Simulation summary

When TiCl4 adsorbed on Si-terminated C54-TiSi2(111) precovered with 17.6 Ti per nm² (1.36 nm² cell) is calculated with RPBE//rev-vdW-DF2 (remark: the same calculation in rev-vdW-DF2 missed its lab check on clean surfaces; it may split as it lands), the energy of adsorption (negative = exothermic) is -4.09 eV and the ΔΔE_ads vs. clean surface (positive = weaker binding) is -4.76 eV.
We ran RPBE-D3//r2SCAN+rVV10 on H2O adsorbed on AlN(10-10), with one OH on each top Al and one H on each top N (coverage 1.08 per nm², intact) (remark: not checked against measurements; the surface is metastable, as it has a lower form) and found that its adsorption energy, defined as E(adsorbate/surface) − E(surface) − E(free adsorbate) is -0.47 eV.
When H2S adsorbed on bare Si0.5Ge0.5(100), with buckled dimers (p(2×2)) (coverage 0.82 per nm², intact) is calculated with RPA@PBEsol//r2SCAN+rVV10 (remark: this method missed its lab check; one random arrangement of the alloy; at best metastable, as a reacted form is lower in r2SCAN+rVV10), the adsorption energy, defined as E(adsorbate/surface) − E(surface) − E(free adsorbate) is -0.78 eV.
When HBr adsorbed on amorphous Si3N4 with 4.3 NH2 and 4.3 NH per nm² (coverage 0.86 per nm², intact) is calculated with HSE06-D3//r2SCAN+rVV10 (remark: not checked against measurements; one small patch, and a learned potential made the glass; the surface is metastable, as it has a lower form; at best metastable, as a reacted form is lower in r2SCAN+rVV10), the adsorption energy, defined as E(adsorbate/surface) − E(surface) − E(free adsorbate) is -0.40 eV.
When CoCp2 adsorbed on Co/Si-terminated CoSi(100) is calculated with r2SCAN+rVV10//rev-vdW-DF2 (remark: the same calculation in rev-vdW-DF2 missed its lab check; the energy of spin polarization is rev-vdW-DF2's; the slab's lower magnetic state isn't used), the energy of adsorption (negative = exothermic) is -1.35 eV and the formation energy referenced to solid Co and gas-phase CH₄ and H₂ is 12.46 eV.
When COS on θ = 0.25 ML O (hcp hollows, 2×2) on Ru(0001) (not dissociated, surface concentration 0.99E14 cm-2) is calculated with rev-vdW-DF2 (remark: not checked against measurements; partly dissociated, with a bond stretched by over 18%; at best metastable, as a reacted form is lower in r2SCAN+rVV10), the adsorption energy, defined as E(adsorbate/surface) − E(surface) − E(free adsorbate) is -1.68 eV.
We ran RPBE//rev-vdW-DF2 on CH3NHCHCH2 adsorbed on Co(0001) (remark: the same calculation in rev-vdW-DF2 missed its lab check) and found that its energy of adsorption (negative = exothermic) is -0.11 eV and its reaction energy to form it from the gases CH₄, NH₃ and H₂ is 3.92 eV.
We ran RPBE-D3//r2SCAN+rVV10 on RuO₄ on clean monoclinic ZrO₂(1̄11) (not dissociated, surface concentration 0.75E14 cm-2) (remark: not checked against measurements) and found that its adsorption energy, defined as E(adsorbate/surface) − E(surface) − E(free adsorbate) is -0.70 eV.